Simulation summary

HfO₂ on Si(001) with an interfacial SiO₂ layer, Si atom (bonded to 3 O at 1.66 to 1.68 Å and 1 Si at 2.56 Å; 1.5 Å from the defect's centre; 2.4 Å into the amorphous SiO2 from the Si/SiO2 interface at the channel's lower face) at an O vacancy (charge 0; 1.3 Å into the amorphous SiO2 from the Si/SiO2 interface at the channel's lower face) in a stack
functional: HSE06
remark: one small model of the interface
intrinsic-atomic-orbital (IAO) charge of Si (ground state): 1.41 e

SiO₂ film on the Si(001) substrate in model 2, Si atom (bonded to 3 Si at 2.27 to 2.30 Å; 0.0 Å from the defect's centre; 1.3 Å into the Si from the interface) at a Si dangling bond (backed by three Si, a centre of the Pb family) (charge 0; spin moment 1 μB; 1.3 Å into the Si from the interface) in a stack
functional: HSE06
remark: one small model of the interface
intrinsic-atomic-orbital (IAO) charge of Si (ground state): -0.11 e

SiO₂/Si₀.₇₅Ge₀.₂₅(001) system with the in-plane lattice parameter fixed to that of Si, Si atom (bonded to 1 H at 1.59 Å, 2 Si at 2.36 to 2.38 Å and 1 Ge at 2.38 Å; bonded to the added H; 3.0 Å into the Si0.75Ge0.25 from the interface) at interstitial H (charge +1; 3.8 Å into the Si0.75Ge0.25 from the interface) in a stack
functional: HSE06
remark: one small model of the interface; the alloy is an ordered stand-in
intrinsic-atomic-orbital (IAO) charge of Si (ground state): 0.24 e

SiO₂ on polar 4H-SiC surfaces, Si atom (bonded to 3 C at 1.88 to 1.89 Å and 1 Si at 2.15 Å; bonded to the added Si; 5.7 Å into the 4H-SiC from the interface at the Si face (0001) of 4H-SiC) at Si on C's site (charge 0; 6.4 Å into the 4H-SiC from the interface at the Si face (0001) of 4H-SiC) in a stack
functional: HSE06
remark: one small model of the interface
intrinsic-atomic-orbital (IAO) charge of Si (ground state): 0.81 e